First-principles data

non-crystalline Ga2O3, Ga atom (neighbours O at 1.83, 1.85, 1.92 and 1.97 Å; nearest metal Ga at 2.85 Å; 4.82 Å from the defect) at an O vacancy holding one H (charge 0; as H on metal; the missing O was bonded to 3 Ga; nearest metals Ga at 1.9 Å, Ga at 2.0 Å, Ga at 2.4 Å, Ga at 3.4 Å and Ga at 3.6 Å)
functional: r2SCAN
remark: a learned potential made the glass; it may ionize in a larger cell; this form is never the stable one in HSE06
s-projected atomic spin population (PAW sphere): 0.021 electrons
p-projected spin density integrated over the atomic PAW sphere: 0.006 electrons
nd↑ − nd↓ in the atom's PAW sphere: 0.001 electrons

GaInO4Zn (R3m), gallium-site lanthanum (La_Ga), ordered structural model, uncharged defects at 1 × 10²⁶ m⁻³, orientation-averaged
functional: HSE06 (partly with r2SCAN force constants) + T-matrix and Boltzmann transport
remark: the same calculation in r2SCAN missed its lab check; the real, disordered material conducts heat much less well
lattice thermal conductivity at 300 K with defect scattering from the mass difference only: 23.7 W m-1 K-1
κ_lat at 300 K with the defect modeled as a pure force-constant perturbation: 20.8 W m-1 K-1

In–PH3 bond cleavage in gas-phase In(PH3)
functional: B2GP-PLYP-D3(BJ)//ωB97X-D3(BJ)
remark: not checked against measurements
bond dissociation energy D_0: 0.14 eV

Au vacancy on Al-terminated P21/m AuAl(001), ideally truncated crystal, lowest-energy surface termination, cell angle beta of 92 degrees
functional: RPBE
remark: the same calculation in r2SCAN missed its lab check on pure metals' adatoms; its lowest form is Au vacancy plus Al on Au's site plus Au on Al's site; a lower path may exist; may depend on the cell's size; may not be converged with the cell's size; this ideal face wouldn't be stable in equilibrium
diffusion barrier Em perpendicular to [010]: 1.03 eV
transition-state energy relative to the unreconstructed defect for migration perpendicular to [010]: 0.34 eV

Si2Ta (P6222), tantalum-site nickel (Ni_Ta), chemical potentials bounded by the elemental phases or spontaneous vacancy formation, competing compounds not considered
functional: optB86b-vdW on r2SCAN geometries
remark: not checked against measurements
Ni impurity formation energy in the Ta-rich limit, referenced to bulk Ni: 2.14 eV
Ni impurity formation energy in the Si-rich limit, referenced to bulk Ni: 0.78 eV

the reaction NH3* + I* → NH2* + HI* on Al-terminated Al3Ti(110)
functional: harmonic transition-state theory on RPBE//rev-vdW-DF2
log10(k_rev/s⁻¹) at 300 °C, per site at unit coverages: 8.9

reaction Fe(OH)2(g) → Fe(OH)(g) + OH(g)
functional: r2SCAN-D4//ωB97X-D3(BJ)
remark: not checked against measurements; a ground state's spin is unsure
bond dissociation energy D_0: 4.52 eV

single Co atom on free-standing monolayer 1H-MoSe2 with one Se of the top layer substituted by O, landing site when arriving from above, periodic 81-atom sheet
functional: r2SCAN+rVV10
HOMO energy relative to the vacuum level on the atom's side: -4.32 eV
lowest unoccupied molecular orbital (LUMO) energy with respect to the vacuum on the atom's side of the sheet: -4.05 eV

NH3 on Si(100)-(2×1) where every dimer carries one NH2 on one atom and one H on the other, the NH2 always on the same side of the row, coverage 0.85 × 10¹⁴ cm⁻², molecular state
functional: CCSD(T)-corrected RPA+rSE//r2SCAN+rVV10
remark: not checked against measurements
electronic adsorption energy ΔE_ads, exothermic negative: -0.38 eV

polycrystalline fcc iridium wire with 2 nm of insulating liner, trench depth = 2 × width, 295 K, diffuse wall scattering, grains as long as the line is wide
functional: PBEsol with spin–orbit coupling + a Boltzmann-Landauer line model
remark: not checked against measurements; some of the line model's inputs missed their lab checks
line resistance per unit length at 10 nm trench width: 1810 Ω/μm
line resistance per unit length at 15 nm trench width: 420 Ω/μm
line resistance per unit length at 20 nm trench width: 171 Ω/μm
line resistance per unit length at 50 nm trench width: 15.1 Ω/μm

β-N4Si3, phosphorus–phosphorus defect pair (P_Si–P_Si), charge +1, spin 1/2, about C1 symmetry, nucleus: Si with 4 N at 1.72 to 1.75 Å, 5.99 Å from the atom with the most spin
functional: DD-PBE0 on HSE06 geometries
remark: this charge is never the stable one; the isotropic part lacks core polarization
²⁹Si a_iso: -22.7 MHz
anisotropic HF interaction constant b for ²⁹Si (defined by A∥ = a + 2b): -1.42 MHz

amorphous mixed oxide of indium, gallium and zinc in the atomic proportions 1:4:1, Ga atom (neighbours O at 1.86, 1.88, 1.88, 2.10 and 2.12 Å; nearest metal Ga at 2.88 Å; 5.93 Å from the defect) at an O vacancy holding one H (charge 0; as H on metal; the missing O was bonded to 2 Ga; nearest metals Ga at 1.8 Å, Ga at 2.5 Å, Zn at 2.7 Å, Ga at 2.8 Å and Zn at 3.0 Å)
functional: LAK on r2SCAN geometries
remark: not checked against measurements; a learned potential made the glass; the isotropic part lacks core polarization; this form is never the stable one in HSE06
isotropic ⁶⁹Ga hyperfine interaction A_iso: 68.0 MHz
gallium-69 principal hyperfine value of least magnitude: 65.3 MHz
intermediate-magnitude ⁶⁹Ga A-tensor principal component: 65.5 MHz
⁶⁹Ga HFC tensor principal value of greatest magnitude: 73.4 MHz